First-principles data

compound; theory; nearest surface Ru distance from adsorbate C [angstrom]; length of the longest C-C bond within the adsorbed species [angstrom]
Ru(0001) with adsorbed CH3C(C)CCH3; rev-vdW-DF2; 1.98; 1.51